- HfC (Fm-3m), under (001)[110] shear, all other stress components relaxed: DFT-r2SCAN bond distance r_Hf–C (bond with the largest elongation, shear strain 0%) 2.320 angstrom, bond distance r_Hf–C (bond with the largest elongation, shear strain 1.4%) 2.321 angstrom, bond distance r_Hf–C (bond with the largest elongation, shear strain 3.5%) 2.322 angstrom, bond distance r_Hf–C (bond with the largest elongation, shear strain 7%) 2.329 angstrom, bond distance r_Hf–C (bond with the largest elongation, shear strain 10.5%) 2.340 angstrom, bond distance r_Hf–C (bond with the largest elongation, shear strain 14%) 2.356 angstrom